DFT results

spinel CoGa2O4 | r²SCAN+U, with HSE06's ε∞ | highest zone-centre vibrational frequency including the LO shift 712 1/cm